We ran PBEsol on r2SCAN+rVV10 geometries on a free-standing (110) film of 6 cation layers cut from rutile (P42/mnm) TiO2 (2×1 cell, bare, doped with 2 Sc for Ti and 1 O vacancy per 38 Å² cell, dopants in the outermost cation layer) (remark: the same calculation in r2SCAN+rVV10 missed its lab check) and found that its segregation energy relative to the film centre, negative if favourable is -0.301 eV per Sc. We ran PBEsol on r2SCAN+rVV10 geometries on a free-standing (101) slab of tetragonal (P42/nmc) ZrO2 with 6 cation layers (Miller indices based on a 3.6 × 3.6 × 5.2 Å unit cell, unpassivated, 2 Sc_Zr + 1 V_O per 45 Å² cell, Sc in the first subsurface cation layer) (remark: the same calculation in r2SCAN+rVV10 missed its lab check; the doped film is only metastable; the doped film is only metastable with the dopants in the middle; includes a rearrangement of a face with the dopants in the middle) and found that its segregation energy relative to the film centre, negative if favourable is -0.448 eV per Sc.